DFT results

formula; symmetry; system; method; remark; result
a single Mo adatom on Ru(0001) with Ga in a quarter of its top layer; -; -; PBEsol; the added element's arrangement is assumed; "distance to the nearest Ru atom (at its lowest site) 2.32 Å; height above the clean surface's outermost atom (at its lowest site) 1.43 Å; Bader charge (at its lowest site) 0.46 e; magnitude of its Hirshfeld spin moment (at its lowest site) 0.00 μB"
adsorbed Si3H8 on Si-terminated TaSi2(10-12); -; -; detailed balance with unit sticking on r²SCAN+rVV10//rev-vdW-DF2; "the same calculation in rev-vdW-DF2 missed its lab check on binding energies; some starts fell apart, so it may be short-lived"; "log10 of the desorption rate constant in s⁻¹ (200 °C) 5.5; log10 of the desorption rate constant in s⁻¹ (300 °C) 7.7; log10 of the desorption rate constant in s⁻¹ (400 °C) 9.2"
clean amorphous HfO2 surface; -; "etch step *OH + *OH → *O + H2O(g) (H2O forming from OH and a neighbouring OH; once the site has reacted with 2 HBr), cell area 1.19 nm²"; r²SCAN+rVV10; one patch of a glass that a learned potential made; "O-H distance at the transition state (a bond that the reaction forms) 1.23 Å; O-H distance at the transition state (a bond that the reaction breaks) 1.24 Å; O-Hf distance at the transition state (a bond that the reaction breaks, shorter of two) 2.16 Å; O-Hf distance at the transition state (a bond that the reaction breaks, longer of two) 3.16 Å; lower bound on the transition state's imaginary frequency 1089 cm-1"
OH-terminated α-cristobalite SiO2(101) bearing 4.9 single Si–OH groups per square nanometer; -; "Cl atom (in Cl3HfMgO; bonded to Hf) of the adsorbed product of the step Mg-O-H* + HfCl4 → Mg-O-HfCl3* + HCl (earlier: MgCp2 binds at O-H and loses Cp as CpH, then H2O replaces the grafted group's Cp with OH, releasing CpH), areal coverage of 0.61 per square nanometer"; HSE06 ΔSCF on r²SCAN+rVV10 geometries; "not checked against measurements; the product may have lower forms"; core-level Cl 2p3/2 binding-energy shift (relative to Cl bonded to Hf in gaseous HfCl4) -1.25 eV
SiPh(OMe)3 adsorbed on W(110), with half a layer of O in threefold hollows (2×1); -; molecular adsorption, coverage 0.59 nm⁻²; vdW-DF2; not checked against measurements; adsorption energy (negative if bound) -1.04 eV
SiH4 adsorbed on the N(CH3)2-precovered, Si-terminated C54-TiSi2(111) surface (3.7 N(CH3)2/nm²); -; A = 1.36 nm²; r²SCAN+rVV10//rev-vdW-DF2; a rough estimate, and no saddle; energy to press the molecule through the layer, relative to the gas 0.19 eV
Ni2Al3; P-3m1; magnesium at the aluminum position (Mg_{Al}), 2d Wyckoff site of Al; LAK + defect scattering theory; not checked against measurements; residual resistivity in the dilute limit (averaged over directions) 2.49 μΩ cm per at.%
Ag; Fm-3m; vanadium on the silver sublattice at the γus configuration for (111) slip by 1/6[11-2]; r2SCAN; not checked against measurements; "segregation energy (on the site nearest the fault plane, negative if bound) 0.032 eV; segregation energy (on the lowest site near the fault, negative if bound) 0.001 eV; change in the fault energy per 1% of sites (estimated for a dilute random solution) 1.6 mJ/m²"
a-MoO3 with 4.1 OH/nm² (Mo native oxide model); -; reaction O-H* + MoOCl4 → O-MoCl4(OH)*, supercell area of 1.46 nm²; r²SCAN+rVV10; "this method missed its lab check on barriers; from a constrained structure, not a true saddle; one patch of a glass that a learned potential made"; "activation barrier (from the adsorbed state) 1.23 eV; transition-state energy (relative to the separated reactants) 0.28 eV"
rutile GeO2; -; vacancy on the oxygen sublattice (V_{O}), charge +1, spin 1/2, about C2v symmetry, nucleus: Ge with 6 O at 1.87 to 1.91 Å, 3.42 Å from the atom with the most spin, mean of 4 alike; r²SCAN on HSE06 geometries; "this charge is never the stable one; the isotropic part lacks core polarization"; "isotropic ⁷³Ge hyperfine coupling a -12.0 MHz; axial ⁷³Ge hyperfine coupling b (A∥ = a + 2b) -0.27 MHz"
wurtzite-type GaN with gadolinium substituted on 16.7% of the cation sites; -; fully relaxed, single Ga40Gd8N48 SQS, single domain; LDA; the same calculation in r2SCAN+rVV10 missed its lab check; "piezoelectric constant d33 7.1 pm/V; piezoelectric constant d31 -3.4 pm/V; piezoelectric constant d15 -5.0 pm/V; piezoelectric constant d33,f of a clamped film (along c) 4.40 pm/V"
amorphous form of Ga2O3; -; "O atom (bonded to 3 Ga; 3.39 Å from the defect) (the higher in coupling of 2 such) at an O vacancy (charge 0; the missing O was bonded to 3 Ga; nearest metals Ga at 1.7 Å, Ga at 1.9 Å, Ga at 3.1 Å, Ga at 3.2 Å and Ga at 3.7 Å)"; LAK on r²SCAN geometries; "such values missed their lab check; a learned potential made the glass; includes a lasting rearrangement of the glass"; quadrupole coupling C_Q of ¹⁷O 5.74 MHz
the gas-phase ion-pair formation e⁻ + 2-C4F6 → CF3CC⁻ + CF3⁺ + e⁻; -; parent molecule: hexafluoro-2-butyne; B2GP-PLYP-D3(BJ)//ωB97X-D3(BJ); not checked against measurements; thermochemical threshold energy at 0 K 10.36 eV
elementary step CH2* + O* → CH* + OH* on Ni(111); -; -; optB88-vdW//rev-vdW-DF2; not checked against measurements; reaction energy (each species adsorbed separately) -0.17 eV
clean α-Al2O3(0001) surface; -; ordered monolayer of the thiol C11H25NS (R-SH → RS* + H*, R = 11-aminoundecyl, H* on a surface anion), molecular coverage 5.11 nm⁻², 1 per periodic cell; r²SCAN+rVV10 on rev-vdW-DF2 geometries; "this kind of calculation missed its lab check; such changes were mostly too negative"; change in work function on coating (the step in the vacuum level, with no band bending) 0.26 eV
anatase TiO2 (112) (bulk I41/amd, free-standing slab, 6 cation layers); -; HF uptake: 1 per 29 Å² per face; one-shot HSE06 on r²SCAN+rVV10 orbitals and geometries; "not checked against measurements; sensitive to the arrangement of H; one-shot gaps come out too wide in this compound; the k-mesh can miss a band edge"; electron affinity (from the bulk band edge, mean of both faces) 4.92 eV
ZB GaAs; -; iridium in an interstitial position (Ir_{i}), spin magnetic moments of 1 and 2 μB in charge states +2 and +1, respectively; DD-r²SCAN; the spin is unsure; "mass-weighted displacement ΔQ between the charge states (+2/+1) 1.97 amu^½ Å; largest displacement of an atom between the charge states (+2/+1) 0.07 Å"
O_i defect in amorphous In-Ga-Zn oxide, cation ratio In:Ga:Zn = 4:2:3; -; mean over 3 sites with 2 In + 1 Zn around the defect's anion, Fermi level at the conduction band minimum, against ½O2; HSE06; "a learned potential made the glass; not checked against measurements, and a related check on crystals missed"; formation energy (charge -2) -0.58 eV
clean (110)-oriented RuAl surface; -; "surface Ru atom (bonded to 6 Al and 4 Ru, and to C of the adsorbate; level with the adsorbate-free surface's top heavy atom) beside reacted hexafluorobutadiene (split into 3 × F (on Al and Ru) and C4F3 (on Al and Ru)), areal coverage of 1.00 per square nanometer"; r²SCAN ΔSCF on r²SCAN+rVV10 geometries; "its lab check passed, but had no case like this; other products may be lower"; "core-level Ru 3d5/2 binding-energy shift (relative to the substrate's own line) 0.54 eV; initial-state part of the Ru 3d5/2 shift (relative to the substrate's own line) 0.49 eV; final-state (screening) part of the Ru 3d5/2 shift (relative to the substrate's own line) 0.05 eV"
fluorinated rutile SnO2(110) surface (4.7 terminal and 4.7 bridging F per nm²) after adsorption of 0.8 HF per nm²; -; reaction HF(g) → HF(surface, split or whole), cell area 1.29 nm²; RPBE//r²SCAN+rVV10; "not checked against measurements; sensitive to the slab's thickness"; mean reaction energy (from zero up to this coverage) -0.01 eV
gas-phase dissociative electron attachment e⁻ + SnCl(NMe2)2 → Sn(NMe2)2 + Cl⁻; -; -; B2GP-PLYP-D3(BJ)//ωB97X-D3(BJ); not checked against measurements; thermochemical threshold energy at 0 K -1.31 eV
otherwise clean GaN(10-10); -; band of the Ga-H stretch of GaH bonded to three N (one mode per cell) at the reacting site before the step H* + H* → H2(g) (at two bonded surface atoms (Ga-H and N-H)), simulation cell of 1.3 nm²; PBEsol; not checked against measurements; infrared intensity (per cell, field normal to the surface) 45 km/mol
gas-phase dissociative electron attachment e⁻ + Zr(NEt2)2 → Zr(NEt2)⁻ + NEt2; -; -; PBE0-D3(BJ)//ωB97X-D3(BJ); "not checked against measurements; a ground state's spin is unsure"; thermochemical threshold energy at 0 K 3.32 eV
B–O bond cleavage in B(OH)2-OSi(OH)3 (a borosilicate glass cluster model) by H2F3⁻ in aqueous solution; -; plus 3 explicit H2O, etchant conc. 1 M, proceeding associatively; ωB97M-V/SMD//B3LYP-D4; this method missed its lab check; "gas-phase electronic part of the Gibbs energy barrier at 25 °C -77.1 kJ/mol; continuum solvation part of the Gibbs energy barrier at 25 °C 38.9 kJ/mol; zero-point part of the Gibbs energy barrier at 25 °C 11.0 kJ/mol; thermal enthalpy part of the Gibbs energy barrier at 25 °C -3.9 kJ/mol; entropic (-TΔS) part of the Gibbs energy barrier at 25 °C 65.9 kJ/mol"